Computed values

1. SnCdK2I6 in R3, #146, biaxial ε∥ = +1%, (0001) plane: GLLB-SC direction-averaged hole mass mh (harmonic mean) 0.813 m_e
2. Sn2PbS3 in P-3m1, #164, -2.25% axial strain in the [1-100] direction: DFT (r2SCAN) computed energy band gap 0.00 eV
3. Ga4B2P5Sb in P3m1, #156: DFT (PBEsol) V/N 18.2 Å³ per atom
4. Al2Ga3N4P in R3m, #160, uniaxial [0001] strain of +2.4%, laterally clamped: DFT (PBEsol) mean density of states in a window of roughly ±0.2 eV centred on EF 0.108 states/eV per atom, E_strained − E_unstrained 7.326 meV/atom, uniaxial stress (+ tensile, − compressive) 7.464 GPa
5. TiO in F-43m: DFT (PBEsol) magnetization M 0.06 μ_B/atom
6. AuRh2Ge in Fm-3m, #225: rSCAN V/N 14.9 Å³ per atom
7. CrCuIn2S4 in Amm2, #38: DFT (PBEsol) V/N 21.9 Å³ per atom
8. PdLi2Sr in Cmcm, #63: hybrid DFT (HSE06) V/N 24.0 Å³ per atom
9. Ca2ZrTiN4 in P4mm: DFT (PBEsol) computed lowest direct bandgap 0.954 eV
10. NbTa3C5 in Cm, #8: DFT (r2SCAN) ρ_calc 10.60 g/cm3, average nearest-neighbor distance 2.153 Å, lattice constant a 9.973 Å, cell parameter along the b axis 4.378 Å, c lattice constant 7.053 Å, angle β between the conventional lattice vectors a and c 134.9 °
11. ZrSeTe in P21/m, #11: r²SCAN+D3(BJ) V/N 28.7 Å³ per atom
12. AgPt6Fe in I4/mmm, #139: EAM (force field) V/N 14.5 Å³ per atom